Computed values

Within r²SCAN + dilute-defect thermodynamics, Al on Ca's site in Al4Ca (space group I4/mmm) (remark: not checked against measurements) is found to have an Arrhenius formation energy at 300 °C at exact stoichiometry of 1.05 eV, an effective defect formation energy E_f,eff from the local Arrhenius slope of concentration at 300 °C, off-stoichiometric with 0.2 at.% excess Al of 0.09 eV and an effective defect formation energy E_f,eff from the local Arrhenius slope of concentration at 300 °C, off-stoichiometric with 0.2 at.% excess Ca of 3.89 eV. A Ti interstitial (Ti_i) in TiSi (space group Pnma) (Ti-Ti dumbbell interstitial at an Ti site, most stable configuration found) was studied in RPBE + dilute-defect thermodynamics (remark: not checked against measurements), where its Arrhenius formation energy at 300 °C at exact stoichiometry equals 5.81 eV, its effective defect formation energy E_f,eff from the local Arrhenius slope of concentration at 300 °C, off-stoichiometric with 0.2 at.% excess Si equals 7.44 eV and its effective defect formation energy E_f,eff from the local Arrhenius slope of concentration at 300 °C, off-stoichiometric with 0.2 at.% excess Ti equals 4.23 eV.